First-principles data

Be2Zn3S2Te3 (R3m); PBEsol; Debye temperature (elastic) 292.9 K
Hf4CN (Cmmm); PBEsol; Debye temperature (elastic) 375.8 K
Pt5Pb (Cmmm); PBEsol; Debye temperature (elastic) 195.0 K
SrAg2GeS3Se (P1); r2SCAN; Debye temperature (elastic) 216.9 K
NiAu2Zn (P4/mmm); HSE06; Debye temperature (elastic) 253.2 K
RuPt3 (Pmmm); r2SCAN; Debye temperature (elastic) 331.1 K
GdGeO (C2/m); SevenNet-l3i5 (machine-learned potential); Debye temperature (elastic) 306.9 K
Pb4Se2STe (Cmmm); PBEsol; Debye temperature (elastic) 203.4 K
Sr4BiTe2Br (I4/mmm); PBEsol; Debye temperature (elastic) 192.9 K
InGa2Sb2As (Imm2); PET-OMAD-S (machine-learned potential); Debye temperature (elastic) 232.4 K
RbAlBr6 (P1); HSE06; Debye temperature (elastic) 63.55 K
CaOF (C2/m); PBEsol; Debye temperature (elastic) 520.8 K
SrPb2F6 (Immm); PBEsol; Debye temperature (elastic) 259.6 K
Ga2AlPBi2 (Imm2); PBEsol; Debye temperature (elastic) 225.1 K
TiPdSi (P-6m2); PBEsol; Debye temperature (elastic) 441.3 K
SnSi4 (C2/m); PBEsol; Debye temperature (elastic) 448.0 K
HfTeCl2 (R3m); PBEsol; Debye temperature (elastic) 227.8 K
In4NP2As (Pmm2); GFN1-xTB (tight binding); Debye temperature (elastic) 198.2 K
V2In3 (C2/m); HSE06; Debye temperature (elastic) 287.7 K
Y4SiSeS2 (P2/m); PBEsol; Debye temperature (elastic) 389.6 K
BaCa2O3 (Immm); PBEsol; Debye temperature (elastic) 447.2 K
RbKTl2Br4 (P2/m); PBEsol; Debye temperature (elastic) 123.7 K
Rb2CaI3Cl (Immm); PBEsol; Debye temperature (elastic) 121.8 K
Rb3GaP2O8 (C2/m); PBEsol; Debye temperature (elastic) 387.3 K